Task: estimate the HSE06+BSE result for La2O2S (Pnnm, #58).
Answer: BSE refractive index at 589 nm 2.471
Experiment gives La2O2S (P-3m1) a refractive index of 2.21.

Q: What does HSE06+BSE give for cubic BAs (F-43m) (+2.25% shear strain between [110] and [001])?
A: The BSE refractive index at 589 nm is 3.358.
In the lab, unstrained BAs (zincblende, F-43m) shows a refractive index of 3.29 (298 K).

Task: estimate the HSE06+BSE result for β-Ga2O3 (C2/m).
Answer: BSE refractive index at 589 nm 1.975
Experimentally, it has a refractive index of 1.93.

Task: estimate the HSE06+BSE result for Lu2Sn2O7 (Fd-3m, #227).
Answer: BSE refractive index at 589 nm 2.033

Q: What does HSE06+BSE give for ordered Sc0.5In0.5N (P-4m2, #115) (+1.5% [001] uniaxial strain)?
A: The BSE refractive index at 589 nm is 2.818.

Task: estimate the HSE06+BSE result for AlBN2 (R3m, #160) (+1.6% [0001] uniaxial strain).
Answer: BSE refractive index at 589 nm 2.281

Q: What does HSE06+BSE give for Be2ZnCdS4 (Pm, #6) (in the unit cell of Be2ZnCdSe4)?
A: The BSE refractive index at 589 nm is 2.582.

Task: estimate the G0W0+BSE result for MgZnSe2 (R3m).
Answer: BSE refractive index at 589 nm 2.675

Task: estimate the HSE06+BSE result for ordered Mg0.5Zn0.5O (Cmmm, #65) (biaxially strained by +1% in the (001) plane).
Answer: BSE refractive index at 589 nm 1.929

Task: estimate the HSE06+BSE result for Sr2SiF8 (C2/m, #12) (+1% [001] uniaxial strain).
Answer: BSE refractive index at 589 nm 1.496

Q: What does G0W0+BSE give for BiAlO3 (P4mm, #99)?
A: The BSE refractive index at 589 nm is 2.433.

Q: What does HSE06+BSE give for Zn2SiO4 (I-42m, #121) (at p = 3 GPa)?
A: The BSE refractive index at 589 nm is 1.809.
As measured, Zn2SiO4 (willemite) at ambient pressure has a refractive index of 1.691 (natural mineral).